Calculated properties

[r2SCAN on r2SCAN+rVV10 geometries] a free-standing (110) film of 2 cation layers cut from tetragonal (P42/nmc) Hf0.5Zr0.5O2, indexed on a 3.6 × 3.6 × 5.2 Å cell, Hf and Zr in alternate planes, with 2 H2O taken up on each face per 26 Å² cell (remark: not checked against measurements): energy relative to the bulk monoclinic (P21/c) phase and free H2O at 0 K = -98.3 meV per cation, energy of the crystal that it was cut from relative to the bulk monoclinic (P21/c) phase = 114.1 meV per cation
[r2SCAN+rVV10] substrate-free ZrO₂ film 3 cation layers thick, cut parallel to the (1̄11) plane of the monoclinic P21/c crystal, with 4 adsorbed H₂O per face in a 44 Å² surface unit cell (remark: not checked against measurements): energy relative to the bulk monoclinic (P21/c) phase and free H2O at 0 K = -181.8 meV per cation
[one-shot HSE06 on r2SCAN+rVV10 orbitals and geometries] a free-standing (001) film of 2 cation layers cut from monoclinic (P21/c) HfO2, with 2 H2O taken up on each face per 26 Å² cell (remark: not checked against measurements): energy relative to the bulk monoclinic (P21/c) phase and free H2O at 0 K = 32.7 meV per cation